Simulation summary

crystal, space group, case, method, remark, result
"zinc-blende ZnS(110) with as many H2S as top-layer Zn, one in three dissociated to SH and H", -, "Cl atom (in Cl3Ti; bonded to Ti; one of 3 alike) of the adsorbed product of the step S-H* + TiCl4 → S-TiCl3* + HCl, surface coverage 0.82 nm⁻²", r2SCAN+rVV10, "the surface is metastable, as it has a lower form; the product may have lower forms", interatomic distance between bonded Cl and Ti atoms 2.20 Å; height z (z = 0 at the top heavy atom of the adsorbate-free surface) 1.7 Å
SiH3Cl* dissociation into SiH2Cl* and H* on Si-terminated TaSi2(10-12) with 7.9 preadsorbed Br atoms per nm², -, supercell area of 1.53 nm², r2SCAN+rVV10//rev-vdW-DF2, "not checked against measurements; the surface itself rearranges; an adsorbed state may be short-lived; the layer rearranges into a higher form than its reference, and a lower one may exist; the layer has a lower arrangement that the search missed; may include a further rebuilding of the surface", "reaction energy relative to isolated adsorbed species, without coadsorbate interactions 0.10 eV"
GaP (space group F-43m) doped with Si to 1.5×10²¹ cm⁻³ (6.25% substitution of P), -, "periodic dopants in charge state q = 0, undoped lattice parameters from r2SCAN, w/o SOC", DFT-r2SCAN, "not checked against measurements; the mass is rough, as the band is strongly mixed", band velocity at the Fermi surface normalized to the undoped band's (corrected for the dopant array's band folding) 1.02
V_O defect in the interface region of a-ZrO2 on a-Al2O3, -, "within non-crystalline Al2O3, 1.9 Å from interface no. 1", DFT-HSE06, one site in one model; one charge is only metastable; the glass itself may hold the carrier; includes a wider rearrangement of the stack; a lower structure may be missing; this method missed its lab check, (+2/+1) charge transition level above the a-ZrO2 VBM 6.02 eV
MoS2, P63/mmc, "2H polytype, in shear on (10-10) along [-12-10], other stresses relaxed", r2SCAN+rVV10, past the first instability in r2SCAN+rVV10; on a coarse k-mesh that may miss the band edges, band gap at the r2SCAN+rVV10 ideal strength 0.70 eV
"Hf0.5Zr0.5O2:Ga (Pca2₁, 12.5% cation-site substitution, 3.12% of O sites vacant for charge balance)", -, "in-plane cell vectors of the polar phase's (001) plane scaled by 0% biaxial strain, own orientation of lowest energy, one special quasi-random Hf14Zr14Ga4O62 cell", DFT-PBEsol, not checked against measurements, "energy difference from the polar Pca2_1 film, E − E_film(Pca2_1) 0.0 meV per formula unit"
amorphous In-Zn oxide (In:Zn = 1:2), -, "O atom (neighbours Zn at 1.93 Å (which has 4 O), Zn at 2.01 Å (5 O), Zn at 2.10 Å (4 O), In at 2.14 Å (5 O); 2.03 Å from the defect) at an O vacancy (charge +2; the missing O was bonded to 2 In and 2 Zn; nearest metals In at 2.4 Å, In at 2.4 Å, Zn at 2.5 Å, Zn at 2.5 Å and Zn at 2.8 Å)", DFT-r2SCAN, such values missed their lab check; a learned potential made the glass; includes a lasting rearrangement of the glass, ¹⁷O quadrupolar coupling constant C_Q 3.27 MHz; ηQ 0.82
interstitial O at the Σ5 (310)[001] symmetric tilt grain boundary in bcc Mo, -, "uniaxial tensile strain along the GB normal at 0 K with fixed transverse dimensions, one oxygen atom per 0.31 nm² of GB, bicrystal of 52 sites, 5.2 Å wide at its narrowest, 13 Å between GBs", DFT-r2SCAN, "a rearranged structure's, as it gave way in part first, so it may depend much on the loading steps", "mean lateral stress σ_lat at the normal-stress peak, tension positive 14.8 GPa; shear stress τ on the boundary plane at maximum σn 0.0 GPa"